DFT results

According to r²SCAN+D3(BJ), the (100) face of Ac1 O1 P1 Zn1 [P4/nmm] (18.3 Å thick layer) has a CBM depth below vacuum of 2.62 eV.
According to r²SCAN+D3(BJ), a two-dimensional crystal of Br2 S2 Zr1 [P-1] (1L) has a CBM depth below vacuum of 4.54 eV.
At the DFT (r2SCAN) level, the (010) face of Fe1 O1 Se1 [P2_1/c] (5.2 Å thick layer) (remark: doubtful) shows a CBM depth below vacuum of 5.28 eV.
At the hybrid DFT (HSE06) level, a two-dimensional crystal of I2 Pd1 Te1 shows a CBM depth below vacuum of 5.45 eV.
At the DFT (r2SCAN) level, the (010) face of Cd2Zn3S5 (cadmium zinc sulfide) [Cm] (3.9 Å thick layer) shows a CBM depth below vacuum of 3.40 eV.
According to r²SCAN+SOC, the (001) face of Pb3 S2 Se1 [Immm] (12.7 Å thick layer) has a CBM depth below vacuum of 3.85 eV.
According to HSEsol, a two-dimensional crystal of Sn2PtSe6 (tin platinum selenide) [P-31m] (1L) has a CBM depth below vacuum of 4.52 eV.
According to BEEF-vdW, the (110) face of SrAuAs (strontium gold arsenide) [I4_1md] (12.4 Å thick layer) has a CBM depth below vacuum of 3.67 eV.
According to optB88-vdW, the (010) face of Br2 Li5 N1 [Immm] (14.9 Å thick layer) has a CBM depth below vacuum of 2.09 eV.
According to DFT (PBEsol), the (100) face of bismuth cobaltite [Pnma] (10.9 Å thick layer) has a CBM depth below vacuum of 4.71 eV.
At the r²SCAN+rVV10 level, the (11-20) surface of Ge3Si2C [P3m1] (3.7 Å film) shows a CBM depth below vacuum of 4.36 eV.
At the rev-vdW-DF2 level, a two-dimensional crystal of Hf3 S2 Se6 Ti1 [C2] (thickness of 2 layers) (remark: doubtful: the cells may differ in a second way, such as a distortion that only some of them made, so their differences needn't come from the stated change) shows a CBM depth below vacuum of 5.44 eV.